First-principles data

Task: estimate the r²SCAN result for an atomically thin sheet of cadmium difluoride (strained +1% along both in-plane axes).
Answer: ionisation energy 9.0 eV

Task: estimate the PBE result for a sheet of Sn2S3Se (remark: doubtful).
Answer: ionisation energy 6.1 eV